DFT results

When the band of the O-H stretch of weakly hydrogen-bonded OH bonded to Si and Zn (one mode per cell) at the reacting site before the step Zn-O-H* + Hf(NMe2)4 → Zn-O-Hf(NMe2)3* + HNMe2 (earlier: ZnMe2 binds at O-H and loses Me as CH4, then H2O replaces the grafted group's Me with OH, releasing CH4) on (101)-oriented alpha-cristobalite SiO2 with 4.9 Q3 Si-OH surface sites per nm² (lateral cell size 1.6 nm²) is calculated with r²SCAN+rVV10 (remark: such values missed their lab check in r2SCAN+rVV10; rough for a hydrogen-bonded group), the anharmonicity-corrected wavenumber (Morse model) is 3475 cm-1.

We ran r2SCAN meta-GGA on an O atom (bonded to 3 Ga; to 4 Ga without the defect; 3.94 Å from the defect) at an O vacancy (charge +2; the missing O was bonded to 2 Ga and 1 Zn; nearest metals Ga at 1.9 Å, Ga at 2.2 Å, Zn at 2.5 Å, Ga at 3.4 Å and Ga at 3.5 Å) in amorphous Ga-Zn-O with Ga:Zn = 2:1 (remark: such values missed their lab check; a learned potential made the glass) and found that its ¹⁷O quadrupolar coupling constant C_Q is 4.08 MHz and its EFG asymmetry parameter η is 0.48.

We ran r²SCAN on HSE06 geometries on Na on Al's site in wurtzite AlN [P63mc] (charge -1, spin 1/2, about Cs symmetry, nucleus: Al with 4 N at 1.88 to 1.90 Å, 4.57 Å from the atom with the most spin, mean of 2 alike) (remark: the isotropic part lacks core polarization) and found that its a_iso(²⁷Al) is 0.18 MHz and its ²⁷Al anisotropic hyperfine constant b (A∥ = a + 2b) is 1.44 MHz.

We ran r²SCAN-D4//ωB97X-D3(BJ) on the insertion channel of the gas-phase GeH2 + TaBr5 reaction leading to Ta(GeH2Br)Br4 (remark: the same calculation in ωB97M-V missed its lab check on transition metals' reaction enthalpies; the bond is only partly broken in the product) and found that its molar reaction enthalpy ΔrH at T = 298 K is -166.9 kJ/mol.

When F⁻-induced Si–O bond scission in the SiO2 model cluster SiF3-OSiH3 in water (extra explicit waters: 6, etchant: 1 M, mechanism: associative) is calculated with ωB97M-V/C-PCM//B3LYP-D4 (remark: this method missed its lab check), the maximum Gibbs energy rise from the reactants or any minimum to a later transition state at 25 °C is 29.7 kJ/mol and the log10 of the Eyring rate constant per bond (s⁻¹) at 25 °C and 1 M etchant is 7.6.

We ran r²SCAN (VASP) on Pd on Ag's site at the coherent twin boundary on (111) in Ag [Fm-3m] and found that its net atomic charge of Pd from Bader analysis, site nearest the fault plane is -0.2 e, its d_min(Pd–Ag) at the site closest to the fault plane is 2.885 Å, its off-site shift Δr(Pd) at the site closest to the fault is 0.00 Å, its net atomic charge of Pd from Bader analysis, far from the fault is -0.2 e, its distance from Pd to its nearest Ag neighbor in the bulk-like region far from the fault is 2.883 Å and its off-center displacement of Pd far from the fault is 0.00 Å.

When F on O's site next to Nb on Hf's site in monoclinic HfO2 [P21/c] (charge -1, spin 1/2, on the O site with 3 Hf at a mean 2.08 Å, about C1 symmetry, nucleus: F with 2 Hf at 2.09 to 2.22 Å and 1 Nb at 2.24 Å, part of the defect, 2.24 Å from the atom with the most spin) is calculated with DD-PBE0 on HSE06 geometries (remark: this charge is never the stable one), the a_iso(¹⁹F) is -31.2 MHz, the anisotropic ¹⁹F hyperfine constant b (A∥ = a + 2b) is -9.91 MHz and the spin density integrated over the atom's Voronoi cell is 0.016 electrons.

We ran ωB97M-V/C-PCM//B3LYP-D4 on the attack of HF2⁻(aq) that breaks the Sc–O bond of Sc(OH)2(H2O)-OSi(OH)3 (a cluster representing scandium silicate) (3 additional explicit waters, etchant concentration 1 mol/L, via initial coordination of the entering group to the metal) (remark: this method missed its lab check; the change with temperature is unreliable; the metal has fewer neighbors than in many solids, so may react far more easily than its film; the metal may hold too few waters; ωB97M-V's barriers on metals are below measured ones; forms with a further bridge, which can be much lower, were left out) and found that its log10 of the Eyring rate constant per bond (s⁻¹) at 80 °C and 1 M etchant is 6.5.